Calculated properties

Compound; Symmetry; Method; Remark; Result
HgZnSn2Bi4; No. 82; HSE06; -; formation energy 0.1 eV per atom
ScAgSn; F-43m; OFR2; -; formation energy -0.5 eV per atom
CaNi2LiZn2; No. 164; MACE-MPA-0 (machine-learned potential); without LO-TO splitting; highest phonon wavenumber at q = 0 (without LO–TO splitting) 336 cm-1
RbGaH4; No. 216; HSE06; -; calculated band gap 5.9 eV